Q: What does TASK on r²SCAN geometries give for diamond (Fd-3m) with Sn on 3.12% of the C sites (5.5×10²¹ cm⁻³) (periodic array of neutral dopants, at the undoped r2SCAN lattice, no spin-orbit coupling) (remark: not checked against measurements)?
A: The mean energy of the Sn p level in the valence band above the valence band edge is -1.58 eV, the bottom of the Sn p level in the valence band (above the valence band edge) is -1.95 eV, the upper edge of the Sn p states within the valence band, referred to the VBM is -1.11 eV, the electron occupancy of the resonant Sn p level in the valence band is 100 % and the share on Sn of the Sn p level in the valence band is 28 %.